Computed values

crystal; case; functional; remark; result
an adlayer of CH2CHCH2 on Al-terminated NiAl(100); 1.0 nm² cell; rev-vdW-DF2; not checked against measurements; "integral formation energy per adsorbate at 1.0 nm⁻², CH4(g)/H2(g) references 1.32 eV; integral formation energy per adsorbate at 2.0 nm⁻², CH4(g)/H2(g) references 1.38 eV; integral formation energy per adsorbate at 3.0 nm⁻², CH4(g)/H2(g) references 1.46 eV; integral formation energy per adsorbate at 4.0 nm⁻², CH4(g)/H2(g) references 1.54 eV; integral formation energy per adsorbate at 5.0 nm⁻², CH4(g)/H2(g) references 1.92 eV; integral formation energy per adsorbate at 6.0 nm⁻², CH4(g)/H2(g) references 2.28 eV"
CH3O adlayer on Al-terminated Ni2Al3(10-11); 1.21 nm² cell; r2SCAN+rVV10//rev-vdW-DF2; "not checked against measurements; the surface itself rearranges; at best metastable in rev-vdW-DF2; the program warned about an electronic state; may be far too high, as forms that rebuild the surface were set aside"; average formation energy per adsorbate at a coverage of 12.4 nm⁻², relative to gas-phase CH4, H2O and H2 0.17 eV